Simulation summary

[AM05] YNi2Ga (R-3m), (11-20) surface, 12.3 Å film: density of states within about 0.2 eV of the Fermi level = 0.718 states/eV per atom
[LDA (VWN)] Pt₂Cu, (0001) slab, thickness ~13 Å, Pd replacing the outermost Pt atoms (remark: doubtful): density of states within about 0.2 eV of the Fermi level = 0.965 states/eV per atom
[PBEsol] TaCo₂Ni, (0001) slab, around 12 Å in thickness, indices relative to the ordered structure's axes: density of states within about 0.2 eV of the Fermi level = 0.877 states/eV per atom, spin polarisation near the Fermi level = -53.80 %, largest spin moment on one atom = 0.836 μB
[r2SCAN] V3Cr2 (I4/mmm), (001) surface, 7.3 Å film: density of states within about 0.2 eV of the Fermi level = 1.042 states/eV per atom